DFT results

[WC] HfTi2VO8 [P2], (010)-plane biaxial strain: -0.8%: net magnetic moment μ = 0.08 μ_B/atom
[LDA] CaMgMn2Bi4 [Pmm2]: net magnetic moment μ = 0.00 μ_B/atom